Calculations on Au_5/β-Si3N4(10-10) with surface NH2 and NH densities of 4.5 and 4.5 nm⁻², respectively (lowest-energy structure found, unreacted with the surface) with rev-vdW-DF2 (remark: the same calculation in r2SCAN+rVV10 missed its lab check) yield a formation energy per metal atom (reference: bulk metal) of 0.99 eV, a cluster binding energy per atom with respect to atoms in vacuum (> 0 if bound) of 2.38 eV and a binding energy relative to separate adsorbed clusters of 3 and 2 atoms (positive if bound) of 0.19 eV.

Calculations on Ni_5/ML-MoTe2 (ML = monolayer) (lowest-energy structure found, unreacted with the surface) with r2SCAN+rVV10 (remark: this method missed its lab check; an atom lies within the surface; rests on an intact structure that is metastable against reacting with the surface) yield a formation energy per metal atom (reference: bulk metal) of 1.66 eV, a cluster binding energy per atom with respect to atoms in vacuum (> 0 if bound) of 3.19 eV and a binding energy relative to separate adsorbed clusters of 3 and 2 atoms (positive if bound) of -2.41 eV.

With r2SCAN+rVV10, we obtain for a supported Mg5 cluster on low-cristobalite SiO2(101) covered with OSiMe3 at 2.4 groups/nm² and OH at 2.4 groups/nm² (lowest-energy structure found, unreacted with the surface) (remark: this method missed its lab check; may include a change of the surface itself; an atom lies within the surface; rests on an intact structure that is metastable against reacting with the surface) a formation energy per metal atom (reference: bulk metal) of 1.25 eV, a cluster binding energy per atom with respect to atoms in vacuum (> 0 if bound) of 0.56 eV and a binding energy relative to separate adsorbed clusters of 3 and 2 atoms (positive if bound) of 1.11 eV.

With r2SCAN+rVV10, we obtain for a 2-atom Fe cluster on a free monolayer of MoS2, with one top S in 16 missing (lowest form found, unreacted with the surface) (remark: this method missed its lab check; its magnetic state differs between methods) a formation energy per metal atom (reference: bulk metal) of 1.66 eV and a cluster binding energy per atom with respect to atoms in vacuum (> 0 if bound) of 3.22 eV.

Calculations on a supported Cu_3 cluster on bare IrO2(110) (lowest-energy structure found, unreacted with the surface) with GGA-PBEsol (remark: the same calculation in r2SCAN+rVV10 missed its lab check; the thin slab distorts) yield a formation energy per metal atom (reference: bulk metal) of 0.55 eV and a cluster binding energy per atom with respect to atoms in vacuum (> 0 if bound) of 3.53 eV.

Calculations on a 6-atom Fe cluster on bare GaN(10-10) (lowest form found, unreacted with the surface) with GGA-PBEsol (remark: the same calculation in r2SCAN+rVV10 missed its lab check; a larger cell may hold a lower, longer shape; the flat form isn't level) yield a formation energy per metal atom (reference: bulk metal) of 1.50 eV, a cluster binding energy per atom with respect to atoms in vacuum (> 0 if bound) of 4.15 eV and a binding energy relative to separate adsorbed clusters of 3 and 3 atoms (positive if bound) of 1.51 eV.

Calculations on a 2-atom W cluster on bare Si0.5Ge0.5(100), with buckled dimers (p(2×2)) (lowest-energy configuration found, surface reaction allowed) with rev-vdW-DF2 (remark: the same calculation in r2SCAN+rVV10 missed its lab check; it reacts with the surface, and a lower structure may well be missing) yield a formation energy per metal atom (reference: bulk metal) of 2.12 eV and a cluster binding energy per atom with respect to atoms in vacuum (> 0 if bound) of 6.61 eV.

Calculations on a supported Zn_5 cluster on bare InP(110) (lowest-energy structure found, unreacted with the surface) with r2SCAN+rVV10 (remark: this method missed its lab check; the flat form isn't level) yield a formation energy per metal atom (reference: bulk metal) of 0.53 eV, a cluster binding energy per atom with respect to atoms in vacuum (> 0 if bound) of 1.15 eV and a binding energy relative to separate adsorbed clusters of 3 and 2 atoms (positive if bound) of 0.18 eV.

Calculations on 2-atom Nb cluster on CH3-covered Si(111) with full coverage of one CH3 on each top-layer Si atom (lowest-energy structure found, unreacted with the surface) with r2SCAN+rVV10 (remark: this method missed its lab check; rests on an intact structure that is metastable against reacting with the surface) yield a formation energy per metal atom (reference: bulk metal) of 4.67 eV and a cluster binding energy per atom with respect to atoms in vacuum (> 0 if bound) of 2.09 eV.

Calculations on a 5-atom Ni nanocluster on the clean (10-10) face of wurtzite-type ZnO (lowest-energy structure found, unreacted with the surface) with r2SCAN+rVV10 (remark: this method missed its lab check) yield a formation energy per metal atom (reference: bulk metal) of 1.44 eV and a cluster binding energy per atom with respect to atoms in vacuum (> 0 if bound) of 3.41 eV.

Calculations on a 5-atom W cluster on bare rutile TiO2(110) (lowest form found, unreacted with the surface) with rev-vdW-DF2 (remark: the same calculation in r2SCAN+rVV10 missed its lab check; depends on the slab's thickness) yield a formation energy per metal atom (reference: bulk metal) of 2.29 eV and a cluster binding energy per atom with respect to atoms in vacuum (> 0 if bound) of 6.45 eV.